{"compound": "orthorhombic La2AlSi", "space_group": "Pmc21", "system": "neutral Al vacancy, 32-site supercell, all Δμ = 0 relative to the elemental phases", "method": "PBEsol", "formation energy [eV]": 1.65}
{"compound": "SrLa2", "space_group": "P-3m1", "method": "r2SCAN+SOC", "N(E) within ~0.2 eV of EF [states/eV per atom]": 1.354, "Fermi velocity averaged over the Fermi surface [10⁵ m/s]": 2.379}
{"compound": "La4Ni3PtSn2", "space_group": "Cm", "method": "PBEsol", "heat of formation [eV atom⁻¹]": -0.68}
{"compound": "tetragonal Sr2Zn4AlGe3", "space_group": "P-4m2", "system": "neutral Sr vacancy, simulation box of 30 atoms", "method": "r2SCAN", "average outward displacement of the defect's nearest neighbors [Å]": -0.043, "largest atomic shift in the host crystal [Å]": 0.087}
{"compound": "tetragonal Ba2Pd4CuSn3", "space_group": "P-4m2", "method": "rev-vdW-DF2", "N(E) within ~0.4 eV of EF [states/eV per atom]": 0.574}
{"compound": "tetragonal Zn2GeSiAs4", "space_group": "I-42m", "system": "substitutional Ga impurity at the Si site, 1 of 4 replaced", "method": "PBEsol", "substitution energy E_sub [eV]": -0.19}
{"compound": "Ta4MoS3Se7", "space_group": "Cm", "method": "rev-vdW-DF2", "N(E) within ~0.4 eV of EF [states/eV per atom]": 0.549}
{"compound": "trigonal SrSn2Se3", "space_group": "P-3m1", "system": "neutral Sn vacancy, 24-site supercell, all Δμ = 0 relative to the elemental phases", "method": "MACE-MPA-0 (machine-learned potential)", "formation energy [eV]": 1.00}
{"compound": "monoclinic Pd2AuCu2", "space_group": "C2/m", "method": "PBEsol", "heat of formation [eV atom⁻¹]": -0.10}
{"compound": "rhombohedral ScIn2AlN4", "space_group": "R3m", "method": "vdW-DF3-opt2", "hole effective mass (harmonic mean over directions) [m₀]": 0.620}
{"compound": "Fe3AlSi2", "space_group": "P4/mmm", "system": "(110) surface, 3.9 Å film", "method": "HSE12s", "N(E) within ~0.2 eV of EF [states/eV per atom]": 0.321, "DOS spin polarization near EF [%]": -14.84, "maximum atom-resolved spin moment [μB]": 3.131}
{"compound": "tetragonal MnFe4PtNi4", "space_group": "P4mm", "method": "PBEsol", "remark": "without LO-TO splitting", "highest-frequency Γ mode without LO–TO splitting [cm-1]": 294}